First-principles data

Formula  Space group  System  Theory  Remark  Result
hexagonal ZrO  P-62m  magnesium dopant on a zirconium site (Mg_Zr) (6-fold site), sublattice concentration 1/18  r2SCAN+SOC  -  density of states within about 0.4 eV of the Fermi level 0.184 states/eV per atom
hexagonal Nb4GaC2P(11-20)  P-6m2  8.0 Å thick film  optB88-vdW  -  work function 3.78 eV
tetragonal HfFePd6  P4/mmm  neutral iron-on-palladium antisite defect (Fe_Pd) (next to 4 Hf and 8 Pd), 32-atom supercell, referenced to the pure elements  DFT (PBEsol)  -  formation energy 1.39 eV
CuC2NH2Br  -  2D slab  DFT (PBEsol)  -  electron affinity 3.69 eV
trigonal BaSrAg6In  P3m1  -  r2SCAN meta-GGA  -  density of states within about 0.4 eV of the Fermi level 0.395 states/eV per atom; energy of mixing from Sr2Ag6In and Ba2Ag6In in the P-3m1 structure 3.077 meV/atom
rhombohedral BaNiCu2(11-20)  R3m  6.3 Å thick film  r2SCAN meta-GGA  -  work function 2.98 eV
monoclinic Ta2NbNi3Al6  Cm  neutral nickel-on-aluminum antisite defect (Ni_Al) (site 1 of 6), 36 atoms per supercell  mBEEF  -  density of states within about 0.4 eV of the Fermi level 0.639 states/eV per atom
hexagonal TaCu2(11-20)  P6/mmm  10.5 Å thick film  DFT (PBEsol)  -  density of states within about 0.2 eV of the Fermi level 0.765 states/eV per atom
orthorhombic TiRu3P2(0 1 0)  Pmc21  13.6 Å thick film  DFT-LDA  doubtful: it includes the strain energy of another functional's geometry  surface energy 2.72 J/m²
Cu3Au-type VPt3  -  titanium dopant on a vanadium site (Ti_V), sublattice concentration 1/8  r2SCAN meta-GGA  doubtful: it includes the strain energy of another functional's geometry  substitution energy -1.56 eV
trigonal VTaC2  P3  molybdenum dopant on a tantalum site (Mo_Ta) (site 3 of 3), sublattice concentration 1/9  PET-MAD-S 1.6 (machine-learned potential)  -  substitution energy 0.60 eV
InGaS2  C2/c  -  HISS  -  computed smallest direct gap 1.796 eV